First-principles data

r2SCAN+rVV10 predicts that the (111) InGd3O surface (Pm-3m, #221) has an E_surf of 1.26 J/m^2. r2SCAN+rVV10 predicts that CuSiSbTe (R3m, #160) has a mean atomic volume of 25.9 A^3/atom. r2SCAN gives Fe5Ge (P-3m1, #164) a largest atomic magnetic moment of 2.79 Bohr magnetons, a saturation magnetic polarisation J_s of 2.09 T, an absolute value of the spin polarization at E_F of 47 % and an E(lowest non-FM order) − E(FM) of 66 meV per magnetic atom. HSE06 predicts that AgLaCa2F8 (I4/mmm, #139) has a total magnetic moment per atom of 0.00 Bohr magnetons per atom. r2SCAN+rVV10 predicts that BiAuPd2 (P4/mmm, #123) has a calculated density of 14.24 g/cm³, an E_hull (compound itself excluded from the hull) of 102 meV per atom, a cohesive energy per atom of 3.93 eV atom⁻¹ and a N(E_F) of 0.71 per eV per atom. HSE06 gives Sr3Zr2O7 (Cmc21) a mean atomic volume of 14.7 A^3/atom. DD-r2SCANH with spin-orbit coupling gives IrAgS2 (P21/m, #11) a smallest vertical gap relative to the band gap E_g, both from DD-r2SCANH of 0.25 eV. r2SCAN+rVV10 predicts that the (010) surface of NbSe2 (Pmmn) has an E_surf of 0.21 J/m^2. r2SCAN+rVV10 gives the (001) surface of TbGeBi (Cmcm) (remark: perhaps lowered by a distortion) an E_surf of 0.83 J/m^2. HSE06 gives BaMg2Si2O7 (Cmcm) a theoretical E_g of 6.11 eV. r2SCAN predicts that LiLaTl (P-6m2) has a bulk modulus of 40 GPa. r2SCAN+rVV10 gives telluronevskite (Bi3TeSe2) (P-3m1) an E_f of -0.32 eV atom⁻¹. r2SCAN predicts that InSc2Se (P63/mmc, #194) has a calculated density of 5.23 g/cm³, an E_hull (compound itself excluded from the hull) of 62 meV per atom, a cohesive energy per atom of 4.38 eV atom⁻¹ and a N(E_F) of 0.61 per eV per atom. DD-RSH-CAM with spin-orbit coupling predicts that VAgCs2S4 (Fddd, #70) has a theoretical E_g of 3.53 eV. the study of doping limits (r2SCAN, against HSE06's band edges) predicts that β-K2SO4 has a lowest Fermi level attainable by p-type doping, referenced to the VBM of 0.50 eV. r2SCAN gives Mn2Pd7Au3 (Fmmm) a minimum swap energy ΔE_swap over pairs of unlike atoms of -0.05 eV. rev-vdW-DF2 predicts that SrInP (P4/nmm) has an E_f of -0.77 eV atom⁻¹. r2SCAN+rVV10 predicts that In3La2Ca (P-3m1, #164) has a mean atomic volume of 29.7 A^3/atom. r2SCAN predicts that Ru2InO6 (P-3m1, #164) has an E_f of -1.23 eV atom⁻¹. HSE06+D3 predicts that GeSb4S7 (P-3m1) has a total magnetic moment per atom of 0.00 Bohr magnetons per atom. r2SCAN+rVV10 predicts that ScTiNi2Sn2 (R3m) has a particle elongation (Gibbs–Wulff construction) of 1, a Wulff shape flatness of 1.06, a surface area fraction of the dominant form on the equilibrium crystal shape of 23 %, a Wulff-averaged surface energy of 1.85 J/m^2, a formation energy E_f of 5 nm NPs of -0.365 eV atom⁻¹ and a sphericity of the equilibrium crystal shape of 0.96. r2SCAN predicts that the (010) Ga2MgGeN4 surface (Pmn21, #31) has an E_surf of 1.82 J/m^2. r2SCAN+rVV10 predicts that the (311) sulvanite-type VCu3Te4 surface (remark: may be polar) has an E_surf of 0.69 J/m^2. r2SCAN gives a dilute Os solute in FeB-type TiSi (Pnma, #62) a solution energy of Os on the Si site of 1.12 eV, a solution energy of Os on the Si site at saturation of 2.05 eV, a misfit volume of substitutional osmium on the silicon sublattice of 6.4 Å3 and an E_b(Os_Si–vacancy) of 0.50 eV.